DFT results

When a surface Ru atom (bonded to H and 9 Ru; level with the adsorbate-free surface's top heavy atom; one of 2 alike) beside intact adsorbed SiMe3(NHSiMe3) on bare Ru(0001) (coverage 0.99 per nm²) is calculated with r²SCAN ΔSCF on r²SCAN+rVV10 geometries (remark: its lab check passed, but had no case like this; at best metastable, as a reacted form is lower), the BE(Ru 3d5/2) relative to the Fermi edge with single-line experimental calibration is 279.69 eV, the Ru 3d5/2 BE shift from the substrate signal is -0.30 eV, the initial-state contribution to the substrate-referenced ruthenium 3d5/2 binding-energy shift is -0.26 eV and the final-state contribution to the Ru 3d5/2 core-level shift relative to the substrate peak is -0.04 eV.
When atomic hydrogen on an amorphous HfO2 surface with 6.7 OH groups per nm² (coverage 0.84 per nm²) is calculated with r²SCAN+rVV10 (remark: one small patch, and a learned potential made the glass), the Q_Bader(adsorbate), net is 0.58 e, the adsorption-induced vacuum level shift is -0.20 eV and the unsigned net spin moment of the adsorbate by Hirshfeld population analysis is 0.00 μ_B.
When Si-terminated PtSi(011) with one Pt atom 1.0 Å below the surface replaced by Ru (axes b < a < c) is calculated with r²SCAN+rVV10 on rescaled rev-vdW-DF2 geometries (remark: the same calculation in rev-vdW-DF2 missed its lab check on pure metals), the E_f(Ru_Pt) with respect to solid Ru and Pt is 0.23 eV and the energy change on moving the impurity to this site from an equivalent site 4.0 Å below the surface is 0.46 eV.
We ran r²SCAN+rVV10 on the etch step HCl(g) → Cl (on 3 Ag) + H (on 3 Ag) (HCl breaking its H-Cl bond) on bare Ag(111) (1.15 nm² cell) (remark: not checked against measurements) and found that its reaction barrier with respect to the adsorbed reactant is 0.43 eV, its transition-state energy relative to the separated reactants is 0.20 eV, its Eb,rev is 1.12 eV and its effective barrier, defined as the largest rise from any state to a later state is 0.43 eV.
When the reaction Zn(C2H5)* → Zn* + C2H5* on Co(0001) is calculated with RPBE//rev-vdW-DF2, the transition-state energy relative to the adsorbed reactant is 1.28 eV.
When a P–vacancy defect pair (P_S–V_S) in molybdenite (MoS2) (space group P6_3/mmc, hexagonal) (2H polytype, at the measured lattice, charge -1, atom: P with 3 Mo at 2.40 to 2.46 Å and 2 S at 3.07 to 3.09 Å, part of the defect) is calculated with HSE06 ΔSCF on r²SCAN geometries (remark: such values missed their lab check, which had only other elements), the P 2p binding energy minus that of phosphorus substituting for sulfur in charge state -1 is 0.04 eV.
We ran r²SCAN+rVV10 on the etch step *Ti + *OH + HCl(g) + H2O(g) → *Ti-Cl + H2O(g) + H2O(g) (HCl turning OH into H2O, with H2O as the proton's relay) on hydroxylated anatase TiO2(001), with 4.7 terminal OH per nm² (1.28 nm² cell) (remark: not checked against measurements; a barrierless path may exist; a higher saddle may lie on the way; the saddle covers only a later part of the step; the saddle covers only part of the step) and found that its reverse activation barrier relative to the adsorbed products is 0.47 eV.
We ran PBEsol on r²SCAN geometries on Cu_i in amorphous Ge2As3Se5 (charge 0, mean over cells) (remark: not checked against measurements; a learned potential made the glass; charge or spin leaves the guest in some cells; the guest binds to a flaw of the glass in some cells) and found that its Em (10 Å, from lowest-energy site) is 0.93 eV.
When Ta(NH2)I4_ad on N-term. ε-TaN(10-11) is calculated with rev-vdW-DF2 (remark: this method missed its lab check; some starts fell apart, so it may be short-lived), the formation energy ΔEf with respect to solid tantalum and gaseous HI, NH3 and H2 is -8.95 eV.
We ran transition-state theory on r²SCAN+rVV10 on the reaction P-O + HF → P-F + H-O of one molecule with one P-O bond in Si32P4O74 model of phosphosilicate glass with one phosphorus atom per eight silicon atoms (at one 1.56 Å bond picked as typical, with the attacked P bonded to 4 O, and the leaving O to 1 P and 1 Si at an angle of 143° to the bond) (remark: not checked against measurements; the glass is a bond-switching model; other bonds change too; the highest of 3 saddles; the H passes by way of another atom; a higher saddle may lie on the way; no tunnelling or back reaction) and found that its log10 of the attempt frequency in s⁻¹ at 25 °C, including the zero-point energy factor is 12.2, its log₁₀ of the elementary-step rate constant in s⁻¹ once the molecule has reached the bond, at 400 °C is 0.8, its common logarithm of the rate per bond in s⁻¹ at sorption equilibrium with 1 bar of gas at 400 °C is -1.4, its log10 of the attempt frequency in s⁻¹ at 400 °C, including the zero-point energy factor is 11.9, its log₁₀ of the elementary-step rate constant in s⁻¹ once the molecule has reached the bond, at 900 °C is 5.4 and its common logarithm of the rate per bond in s⁻¹ at sorption equilibrium with 1 bar of gas at 900 °C is 1.4.
We ran DLPNO-CCSD(T)/CBS//B3LYP-D4 plus ωB97M-V/SMD solvation on the aqueous reaction in which ethaneperoxoic acid oxidizes SiF3-H at its Si–H bond (3 further explicit waters, etchant at 1 mol/L, multistep oxidation) (remark: this method missed its lab check) and found that its Gibbs free energy of the reactant complex relative to the separated reactants at 25 °C is 33.3 kJ/mol, its G_rel of the Si–O bond-forming, H-transfer transition state TS1 (25 °C, zero at separated reactants) is 35.9 kJ/mol, its G(adduct intermediate) − G(separated reactants) at 25 °C is 33.0 kJ/mol, its Gibbs energy at 25 °C of the second activated complex (formation of H–O, scission of Si–H and O–O, transfer of hydrogen) taking the separated reactants as zero is 68.2 kJ/mol and its relative Gibbs energy of the post-reaction complex (25 °C, separated reactants as zero) is -440.6 kJ/mol.
When La substituting for Al in alpha-Al2O3 (neutral, La relaxed off the site) is calculated with r²SCAN, the distance r(La–O) to the 3 nearest O atoms adjacent to La or to its site before relaxation is 2.14 angstrom, the spring constant for stretching between lanthanum and each of the 3 closest oxygen atoms adjacent to it or to its initial position is 15.0 eV/Å², the La–O distance (4th to 6th nearest O among the neighbors of La and of its initial site) is 2.48 angstrom and the longitudinal spring constant between lanthanum and its 4th through 6th nearest oxygen atoms among the neighbors of its relaxed and initial positions is 2.8 eV/Å².
We ran HSE06 on r²SCAN geometries on an In atom (neighbours O at 2.14, 2.16, 2.25 and 2.27 Å; nearest metal Ga at 3.06 Å; 2.02 Å from the defect) with the most spin in its sphere at an O vacancy holding one H (charge 0; as H on metal; the missing O was bonded to 2 In and 1 Ga; nearest metals In at 2.0 Å, Zn at 2.2 Å, Zn at 2.6 Å, Zn at 2.7 Å and Ga at 2.9 Å) in amorphous InGaZnO4 cooled from the melt at 270 K/ps (remark: not checked against measurements; a learned potential made the glass; it may ionize in a larger cell; this method's Ga and In couplings were 30 to 70% too small in two measured radicals; the isotropic part lacks core polarization) and found that its isotropic part of the ¹¹⁵In hyperfine tensor is 6331 MHz, its principal hyperfine parameter Aii of ¹¹⁵In (smallest in magnitude) is 6258 MHz, its ¹¹⁵In A-tensor principal value (middle by absolute value) is 6261 MHz and its principal ¹¹⁵In hyperfine coupling constant of greatest magnitude is 6473 MHz.
We ran HSE06 on r²SCAN+rVV10 geometries on Sc-doped wurtzite AlN with Sc on 33.3% of cation sites ((0001) film at 0% biaxial strain, one quasi-random Al32Sc16N48 cell) (remark: this method missed its lab check) and found that its calculated band gap (counting any defect levels) is 4.58 eV.
When the gas-phase reaction AlClF2 → AlF2 + Cl is calculated with a collision-limit estimate on PBE0-D3(BJ) with Lindemann falloff (remark: not checked against measurements), the log10 of an upper bound on the rate constant in s⁻¹ at 300 °C, in 100 Pa of N2 is -29.3.
We ran HSE on wurtzite Ga0.75Sc0.25N with O on 6.25% of the anion sites and compensating vacancies on 2.08% of the cation sites (stress-free, one quasi-random Ga35Sc12N45O3 cell, single domain) (remark: not checked against measurements) and found that its C11 is 291 GPa, its C12 is 131 GPa, its C13 is 114 GPa, its C33 is 255 GPa and its C44 is 80 GPa.